MgGeP2 (P-4m2), neutral P vacancy, 32-atom cell, μ_i = μ_i(pure element)
functional: PBEsol
energy of formation: 1.4 eV

ZrCu2Sn (P63/mmc), neutral Sn vacancy, 32-atom cell, from the pure elements
functional: r2SCAN
energy of formation: 2.2 eV